First-principles data

Si(001)/SiO$_2$ interface, model 4, Si dangling bond (backed by three Si, a centre of the Pb family) near the interface, 1.3 Å into the Si from interface 1 | HSE06 (remark: one site in one model; shallow levels aren't counted) | stable charge with the Fermi level at the VBM of Si: 0.00 e | stable charge with the Fermi level at the CBM of Si: -1 e
gaseous CaI, name: calcium monoiodide | r²SCAN-D4//ωB97X-D3(BJ) (remark: not checked against measurements; probably a little low, as the bonds to iodine come out too short) | vertical electron affinity: 1.04 eV | anion vertical detachment energy: 1.12 eV
gas-phase ion-pair formation e⁻ + ZrEtCl → ZrCl⁺ + C2H5⁻ + e⁻ | CCSD(T)//ωB97X-D3(BJ) (remark: not checked against measurements; a ground state's spin is unsure) | thermochemical threshold energy at 0 K: 9.78 eV
[Ga(C$_2$H$_6$O$_7$P$_2$)(H$_2$O)$_4$]⁺ in aqueous solution, octahedral, singlet, ligand bound by 2 phosphoryl O, protonated at alcohol O and phosphoryl O ×2; ligand, in any protonation state: 1-hydroxyethane-1,1-diphosphonate | ωB97M-V/SMD//B3LYP-D4 with no outer waters | Wiberg bond order from Ga to the ligand's phosphoryl O: 0.47 | lowest Wiberg bond order from Ga to water: 0.38 | highest Wiberg bond order from Ga to water: 0.39
O at the Σ75 (3 $\bar{4}$ 0)/(2 $\bar{1}$1 10) 52.2° asymmetric GB in CsCl-type NiAl, lowest arrangement found, 1.63 solute atoms per nm² | PBEsol + Landauer transport (remark: the same calculation in r2SCAN missed its lab check on pure metals' clean boundaries; the solute changed the boundary's structure; a lower structure may exist; may depend on the cell's size; may not be converged) | specific resistance added to the clean boundary's: 0.143 fΩ m² | specific resistance: 0.832 fΩ m² | mean electron reflection probability (incident from the (3 -4 0) grain): 46.0 % | mean electron reflection probability (incident from the (2 -11 10) grain): 46.4 % | Landauer conductance per area: 0.5559 ×10¹⁵ S/m²
gas-phase reaction ZnEt2(NHMe2) → ZnEt2 + HNMe2 | r²SCAN-D4//PBE0-D3(BJ) (remark: not checked against measurements) | bond dissociation enthalpy at 298 K: 44.5 kJ/mol
monoclinic hafnium oxide | PBEsol | distance from Hf to O (the nearest O): 2.03 Å | stretching force constant between Hf and O (the nearest O): 7.2 eV/Å² | distance from Hf to O (the 2nd nearest O): 2.04 Å | stretching force constant between Hf and O (the 2nd nearest O): 6.7 eV/Å² | distance from Hf to O (the 3rd to 4th nearest O): 2.13 Å | stretching force constant between Hf and O (the 3rd to 4th nearest O): 4.1 eV/Å²
bixbyite In2O3 (Ia-3), Ti on In's site next to interstitial O, charge 0, spin 1/2, on the In site with 6 O at a mean 2.19 Å, about C1 symmetry, nucleus: Ti with 7 O at 1.85 to 2.23 Å, part of the defect, 1.85 Å from the atom with the most spin | HSE06 (remark: transition-metal guests' couplings missed their lab check; this charge is never the stable one; the orbital term is left out, and may be large) | axial ⁴⁷Ti hyperfine coupling b (A∥ = a + 2b): -0.13 MHz
one Ag atom on a free-standing 1H-MoS$_2$ monolayer with a top-bottom S vacancy pair at the closest possible separation | r²SCAN+rVV10 (remark: not checked against measurements) | barrier to pass through the sheet from where it lands: 4.27 eV
Si(100)-(2×1), with one F on each dimer atom, etch step (*Ge)2(*GeF)SiF + F(g) → (*Ge)2SiF2 + *GeF• (F• breaking the Si-Ge dimer bond, from the Si side; Ge in place of three of the site's Si neighbours), 1.18 nm² cell | r²SCAN+rVV10 | length of the new Si-F bond in the product: 1.60 Å
gaseous SnH2F2, name: difluorodihydridotin | ωB97M-V//ωB97X-D3(BJ) | Sn 5p share of the extra electron's orbital in the relaxed anion: 51 % | Sn 5s share of the extra electron's orbital in the relaxed anion: 22 % | F 2p share of the extra electron's orbital in the relaxed anion: 17 % | H 1s share of the extra electron's orbital in the relaxed anion: 6 % | root-mean-square radius of the extra electron's orbital in the relaxed anion: 1.8 Å
cyclo[CH2CH2CH2CH2CHCH] adsorbed on Si-terminated C49-TiSi2(021) (axes a < c < b) | detailed balance with unit sticking on r²SCAN+rVV10//rev-vdW-DF2 (remark: the same calculation in rev-vdW-DF2 missed its lab check on binding energies) | log10 of the desorption rate constant in s⁻¹ (200 °C): 3.9 | log10 of the desorption rate constant in s⁻¹ (300 °C): 6.3 | log10 of the desorption rate constant in s⁻¹ (400 °C): 8.0